## BaS2 in Immm, biaxial ε_∥ = +3.6%, (010) plane
MACE-MPA-0+D3(BJ) (machine-learned potential) results
E(ε) − E(0): 12.94 meV atom⁻¹
average in-plane stress (tensile positive): 1.830 GPa

## ilmenite ZnSnO3, uniaxially strained by +3.6% along [0001], zero transverse strain
r²SCAN results
E(ε) − E(0): 9.990 meV atom⁻¹
uniaxial stress σ (positive in tension): 7.583 GPa

## Li3NbO4 in I4/mmm, biaxial ε_∥ = -0.75%, (110) plane
r2SCAN+D3(BJ)-ATM results
E(ε) − E(0): 0.806 meV atom⁻¹
average in-plane stress (tensile positive): -1.969 GPa

## Pt2Si in I4/mmm, +2% uniaxial strain along [001], other dimensions held
MACE-MPA-0 (machine-learned potential) results
remark: doubtful
E(ε) − E(0): 4.340 meV atom⁻¹
uniaxial stress σ (positive in tension): 4.220 GPa